Simulation summary

Formula; Symmetry; System; Method; Remark; Result
Ga8N3P3Sb2; #6; neutral gallium antisite on the antimony site (site 1 of 2), 32-atom supercell, referenced to the pure elements; HSE06; doubtful: it includes the strain energy of another functional's geometry; defect formation energy 0.76 eV
Al3GaInSb5; #44; -; PBEsol; -; "hole mass (harmonic mean over directions) 0.108 m_e; shear modulus (Hill average) 27.41 GPa; Young's modulus (Hill average) 69.74 GPa; Poisson's ratio (Hill average) 0.272; Vickers hardness (empirical estimate) 4.139 GPa"
lead metastannate (PbSnO3); #161; -; r²SCAN; -; "shear modulus (Hill average) 68.93 GPa; Young's modulus (Hill average) 177.0 GPa; elastic constant C11 252.7 GPa; elastic constant C12 119.5 GPa; elastic constant C13 74.26 GPa; elastic constant C33 204.8 GPa"
Cr2WTa; #225; neutral vacant tantalum site, 32-atom supercell, referenced to the pure elements; BEEF-vdW; -; defect formation energy 4.72 eV
Cd4MgS2Se3; #8; nitrogen replacing sulfur (next to 4 Cd), on 1 of 6 sublattice sites; r²SCAN; -; "lattice constant a 7.217 Å; lattice constant b 4.170 Å; lattice constant c 17.48 Å; mean distance from the doped site to its 4 nearest neighbours 2.181 Å; change in volume per atom -3.120 %"
Sr2HFCl2; #115; iodine replacing chlorine, on 1 of 16 sublattice sites; PBEsol; -; "theoretical widest gap near the Fermi level 4.053 eV; theoretical gap between filled and empty levels 4.053 eV"
Li2SiSe3; #36; -; PBEsol; -; static permittivity 7.7
Sn3Pd2Y3(10-10) surface; #189; 6.5 Å thick; r2SCAN+SOC; doubtful; density of states within about 0.2 eV of the Fermi level 0.708 states/eV per atom
Sr5Si4; -; (010) film, about 7 Å thick; PBEsol; -; work function 3.14 eV
Al2Pd8Sb(110) surface; #12; 11.6 Å thick; PBEsol; -; surface energy 1.70 J/m²
mercury(II) sulfide (HgS); #136; (100) surface, 14.3 Å thick; HSEsol+SOC; doubtful: it includes the strain energy of another functional's geometry; surface energy 0.15 J/m²
AlCuPt2; #123; silver replacing copper, on 1 of 8 sublattice sites; optB88-vdW; -; density of states within about 0.4 eV of the Fermi level 0.215 states/eV per atom
SrPd3Si; P4/nmm; neutral Pd vacancy (9-fold site), 40-atom cell; r²SCAN; -; density of states within about 0.4 eV of the Fermi level 0.399 states/eV per atom
PtNi2Al3; P-3m1; (10-10) surface, 10.8 Å film; TM; doubtful: it includes the strain energy of another functional's geometry; surface energy 2.23 J/m²
RaCa2Sb2; P-3m1; (10-11) surface, 11.9 Å film; HISS+SOC; -; theoretical smallest direct gap 2.051 eV
K3Ag3As2; R-3m; -; PBEsol; -; mean electron mass 0.25 electron masses
Mg6Ag5Sn; C2/m; neutral Ag vacancy (site 3 of 3), 24-atom cell; LDA; -; density of states within about 0.4 eV of the Fermi level 0.294 states/eV per atom
Ga2Pd8Ge; #71; -; r²SCAN; -; density of states within about 0.4 eV of the Fermi level 0.401 states/eV per atom
TiAl7; C2/m; neutral Al vacancy (site 4 of 4), 32-atom cell; SCAN+rVV10; -; density of states within about 0.4 eV of the Fermi level 0.494 states/eV per atom
BaSb; #2; -; r²SCAN; -; "lattice constant a 4.876 Å; lattice constant b 5.324 Å; lattice constant c 6.769 Å; density 5.334 g/cm³; mean distance to the nearest neighbour 3.196 Å; mean distance from Sb to its nearest neighbour 2.882 Å"
Cu2PdSc4Mg(11-20) surface; #166; 9.3 Å thick; HSE06; -; work function 3.66 eV
MoCo5; P-62m; -; r2SCAN+SOC; doubtful; "density of states within about 0.2 eV of the Fermi level 1.006 states/eV per atom; largest spin moment on one atom 1.568 μB; largest orbital moment on one atom, in size 0.067 μB"
YIrSn; Pnma; (001) surface, 4.0 Å film; HSE06; doubtful: it includes the strain energy of another functional's geometry; surface energy 1.22 J/m²
MoWCr2N4(11-20) surface; #187; 5.6 Å thick; PBEsol; doubtful; net moment 0.17 μB per atom
TiEuO3Cl; -; film, in (100) orientation,, thickness ~9 Å, Se replacing the outermost O atoms; HSE12; -; theoretical band gap 1.56 eV
YLuGe2O7; C2; neutral Ge vacancy, 33-atom cell, from the pure elements; MACE-MPA-0 (machine-learned potential); -; defect formation energy 11.63 eV
CuDyOSe(100) surface; #129; 3.8 Å thick; PBEsol; not the ground state; "mean distance to the nearest neighbour 2.239 Å; distance between the film's outermost nuclei 2.966 Å; shortest distance between two atoms 2.137 Å"
Fe9ReGe8; P-62m; far pair; rSCAN; -; "density of states within about 0.4 eV of the Fermi level 0.587 states/eV per atom; spin polarisation near the Fermi level -5.93 %; net spin moment of the cell 39.57 μB; largest spin moment on one atom 2.391 μB"
Sn2MnTiSr6O14; #38; -; r²SCAN; -; "density 5.644 g/cm³; mean distance to the nearest neighbour 2.106 Å; lattice constant a 5.601 Å; lattice constant b 5.601 Å; lattice constant c 20.44 Å; mean distance from Mn to its 6 nearest neighbours 1.933 Å"
Zn4Mg2SeTe5; #156; neutral zinc antisite on the tellurium site (site 5 of 5), 36 atoms per supercell; LDA; doubtful: a missing or small moment may come from starting with too little spin, or none; "net spin moment of the cell 0.000 μB; largest spin moment on one atom 0.000 μB"
SnInMg2Sr(100) surface; #107; 7.0 Å thick; HSE06; doubtful: it includes the strain energy of another functional's geometry; surface energy 0.82 J/m²
AuKRbAs; #40; -; PET-OMat-S+D3(BJ) (machine-learned potential); without LO-TO splitting; top optical phonon 208 cm⁻¹